Calculated properties

Task: estimate the DFT-r2SCAN result for La3Ca3Si4 (space group Amm2).
Answer: K_0 54 GPa

Q: What does r2SCAN+U give for In2FeSbO7 (space group Imma)?
A: The K_0 is 189 GPa.

Task: estimate the DFT-r2SCAN result for MgCu2K3F9 (space group P4/mmm).
Answer: K_0 85 GPa

Task: estimate the r2SCAN+U result for NdCrO3 (space group Pnma).
Answer: K_0 193 GPa